{"formula": "pristine TiN(100)", "case": "Mo(CO)6 adsorbed on a full inhibitor layer of aniline (bound by aniline → C6H6N* + ½ H2; 4.5 per nm²), less one molecule per cell,, surface cell area 1.78 nm²", "xc": "rev-vdW-DF2//r2SCAN+rVV10", "remark": "not checked against measurements; its electronic state is in doubt", "molecular adsorption energy, E(surface + molecule) − E(surface) − E(molecule) [eV]": -0.48}
{"formula": "amorphous HfO2 film surface with an areal OH density of 6.7/nm²", "case": "reaction HfCl4 → HfCl3* + Cl* at a full inhibitor layer of methanethiol (bound by MeSH + OH* → CH3S* + H2O; 3.3 per nm²), less one molecule per cell,, surface cell area 1.19 nm²", "xc": "ωB97M-V//r2SCAN+rVV10", "remark": "not checked against measurements; one patch of a glass that a learned potential made", "ETS relative to the separated reactants [eV]": -1.18, "shift of the transition-state energy by the inhibitor, inhibited less uninhibited surface, each at its best site [eV]": 1.36, "ΔE_rxn (separated reactants → adsorbed products) [eV]": -1.86}
{"formula": "α-cristobalite SiO2(101) slab terminated with NH2 at 4.9 groups/nm²", "case": "MoOCl4 adsorbed, surface cell area 1.63 nm²", "xc": "optB88-vdW//r2SCAN+rVV10", "remark": "not checked against measurements; the slab has a lower form; the surface is metastable, as it has a lower form", "molecular adsorption energy, E(surface + molecule) − E(surface) − E(molecule) [eV]": -1.32}